{"compound": "AsNO", "space_group": "I212121", "system": "on the lattice of PNO", "method": "r2SCAN-L", "effective mass of electrons [m₀]": 0.41}
{"compound": "AuBe5-type UNi5", "system": "+3% biaxial strain in (001), no Poisson relaxation", "method": "GAM", "lowest zone-center optical phonon frequency (negative if imaginary) [cm^-1]": 101.3}
{"compound": "La6FeBi2", "space_group": "No. 189", "method": "vdW-DF2", "magnetic moment [μ_B/atom]": 0.08}
{"compound": "Ag5Co2S4Br", "space_group": "No. 107", "system": "keeping the Na5Co2S4Br lattice", "method": "DFT-PBEsol", "magnetic moment [μ_B/atom]": 0.00}